Simulation summary

r²SCAN+rVV10 predicts that LaAgTe2 (P-421m) has a Te-site V_zz of 19.0 ×10²¹ V/m² and an EFG asymmetry parameter η at the Te site of 0.70.
r²SCAN+rVV10 gives Sr2Sc2Bi2P (I4/mmm) a P-site V_zz of 2.76 ×10²¹ V/m² and an EFG asymmetry parameter η at the P site of 0.00.
r²SCAN predicts that Co4NiAl5 (P4/mmm) has a Ni-site V_zz of -0.38 ×10²¹ V/m², an EFG asymmetry parameter η at the Ni site of 0.19, a size of the Ni NMR quadrupolar coupling C_Q of 1.50 MHz and a highest zero-field quadrupole resonance frequency of the Ni nuclei of 0.753 MHz.
r²SCAN+rVV10 gives YbGa2Se4 (Cccm) a Ga-site V_zz of -2.61 ×10²¹ V/m², an EFG asymmetry parameter η at the Ga site of 0.57, a size of the Ga NMR quadrupolar coupling C_Q of 10.8 MHz and a highest zero-field quadrupole resonance frequency of the Ga nuclei of 5.67 MHz.
r²SCAN gives Sr3Cu2Fe2O5Se2 (I4/mmm) a Cu-site V_zz of -0.45 ×10²¹ V/m², an EFG asymmetry parameter η at the Cu site of 0.01, a size of the Cu NMR quadrupolar coupling C_Q of 2.38 MHz, a highest zero-field quadrupole resonance frequency of the Cu nuclei of 1.19 MHz, a Fe-site V_zz of 5.00 ×10²¹ V/m² and an EFG asymmetry parameter η at the Fe site of 0.00.
r²SCAN predicts that Sr2Ag(PO4)2 (C2/m) has an Ag-site V_zz of 5.40 ×10²¹ V/m², an EFG asymmetry parameter η at the Ag site of 0.76, a Sr-site V_zz of 5.55 ×10²¹ V/m², an EFG asymmetry parameter η at the Sr site of 0.80, a size of the Sr NMR quadrupolar coupling C_Q of 40.9 MHz and a highest zero-field quadrupole resonance frequency of the Sr nuclei of 6.46 MHz.
r²SCAN+rVV10 predicts that RbLiPbBr4 (P21/m) has a Rb-site V_zz of -2.63 ×10²¹ V/m², an EFG asymmetry parameter η at the Rb site of 0.04, a size of the Rb NMR quadrupolar coupling C_Q of 8.50 MHz, a highest zero-field quadrupole resonance frequency of the Rb nuclei of 4.25 MHz, a Li-site V_zz of -0.021 ×10²¹ V/m² and an EFG asymmetry parameter η at the Li site of 0.43.
r²SCAN+U+rVV10 predicts that RbTlCuBr4 (P21) has a Rb-site V_zz of -2.44 ×10²¹ V/m², an EFG asymmetry parameter η at the Rb site of 0.88, a size of the Rb NMR quadrupolar coupling C_Q of 7.87 MHz, a highest zero-field quadrupole resonance frequency of the Rb nuclei of 4.41 MHz, a Tl-site V_zz of -4.33 ×10²¹ V/m² and an EFG asymmetry parameter η at the Tl site of 0.44.
r²SCAN gives Mg5PdAu2 (Pbam) a Pd-site V_zz of -1.50 ×10²¹ V/m², an EFG asymmetry parameter η at the Pd site of 0.53, a size of the Pd NMR quadrupolar coupling C_Q of 24.0 MHz and a highest zero-field quadrupole resonance frequency of the Pd nuclei of 6.86 MHz.
r²SCAN predicts that Ti3V3Sb2 (R32) has a Ti-site V_zz of -1.09 ×10²¹ V/m², an EFG asymmetry parameter η at the Ti site of 0.04, a size of the Ti NMR quadrupolar coupling C_Q of 6.53 MHz, a highest zero-field quadrupole resonance frequency of the Ti nuclei of 1.40 MHz, a V-site V_zz of -1.28 ×10²¹ V/m² and an EFG asymmetry parameter η at the V site of 0.37.
r²SCAN predicts that Au3InSb2 (I4/mmm) has an In-site V_zz of 9.29 ×10²¹ V/m², an EFG asymmetry parameter η at the In site of 0.00, a size of the In NMR quadrupolar coupling C_Q of 173 MHz, a highest zero-field quadrupole resonance frequency of the In nuclei of 28.9 MHz, a Sb-site V_zz of -10.3 ×10²¹ V/m² and an EFG asymmetry parameter η at the Sb site of 0.00.
r²SCAN predicts that MgPd2ZnAl2 (P-3m1) has a Mg-site V_zz of 0.37 ×10²¹ V/m², an EFG asymmetry parameter η at the Mg site of 0.00, a size of the Mg NMR quadrupolar coupling C_Q of 1.77 MHz, a highest zero-field quadrupole resonance frequency of the Mg nuclei of 0.532 MHz, a Pd-site V_zz of 0.18 ×10²¹ V/m² and an EFG asymmetry parameter η at the Pd site of 0.00.